Simulation summary

A surface Ti atom (bonded to H and 5 N; 0.1 Å below the adsorbate-free surface's top heavy atom) beside intact adsorbed AlHMe2 on pristine TiN(100) (coverage 0.86 per nm²) was studied in r2SCAN+rVV10, where its bond length d(Ti-H) equals 1.95 Å, its d_min(Ti–N) equals 2.05 Å and its d_max(Ti–N) equals 2.22 Å.